First-principles data

bare monoclinic HfO2(001), surface Hf atom (bonded to 5 O, and to F and Xe of the adsorbate; 1.0 Å below the adsorbate-free surface's top heavy atom) beside reacted XeF2 (split into Xe (on Hf) and 2 × F (on Hf)), coverage 0.95 per nm² by HSE06 ΔSCF on r2SCAN+rVV10 geometries (remark: its lab check passed, but had no case like this; the surface is metastable, as it has a lower form; its calibration, in a metal, may not carry over; other products may be lower; less sure for a transition metal in a compound) → Hf 4f7/2 binding energy (referenced to the vacuum level of the adsorbate-free surface, calibrated to one measured line) 22.37 eV